Simulation summary

According to r²SCAN, NaCuH2S2 (Pccm) (-0.5% biaxial strain in the (010) plane) has a lattice constant a of 4.662 Å, a lattice constant b of 6.581 Å, a lattice constant c of 6.346 Å, a density of 2.604 g/cm³, a mean distance to the nearest neighbour of 1.759 Å and a shortest distance from S to its first shell of neighbours of 1.353 Å.